First-principles data

Crystal & Space group & Case & Functional & Remark & Result \\
\hline
monoclinic HfO2 & P21/c & N on O's site, on the O site with 4 Hf neighbours at a mean 2.20 Å, net spin 1 μB at charge 0 and 0 μB at charge -1, in a metastable form at charge 0 & HSE06 hybrid DFT & one charge is never the lowest (negative U); the host also self-traps holes; such energies were too low in their lab check & vertical emission energy if radiative (hole capture at charge -1) 0.36 eV; vertical photoionization energy (hole release from charge 0) 2.75 eV \\
beta-silicon nitride & P63/m, #176 & Sb substituting for N (SbN), N sublattice position coordinated by 3 Si atoms, mean separation 1.74 Å, total spin magnetization 1 μB (charge state +3), 0 μB (charge state +2), metastable state of the +2 defect & HISS & it has rearranged away from the named sites; such values missed their lab check & vertical emission energy if radiative (electron capture at charge +3) 4.83 eV; vertical photoionization energy (electron release from charge +2) 6.61 eV; vertical photoionization energy (hole release from charge +3) 1.79 eV \\
β-silicon carbide & - & Ni substituting for Si (NiSi), μ_tot(q = +1) = 1 μB, μ_tot(q = 0) = 2 μB & HSE06 hybrid DFT & such energies were too low in their lab check & vertical emission energy if radiative (electron capture at charge +1) 1.43 eV; vertical photoionization energy (electron release from charge 0) 1.99 eV; vertical emission energy if radiative (hole capture at charge 0) 0.24 eV; vertical photoionization energy (hole release from charge +1) 0.79 eV \\
diamond cubic Si & Fd-3m & Ag on Si's site next to interstitial H, net spin 2 μB at charge 0 and 1 μB at charge -1 & HISS & the spin is unsure; such values missed their lab check & vertical emission energy if radiative (electron capture at charge 0) 0.32 eV; vertical photoionization energy (electron release from charge -1) 0.63 eV; vertical emission energy if radiative (hole capture at charge -1) 0.79 eV; vertical photoionization energy (hole release from charge 0) 1.10 eV \\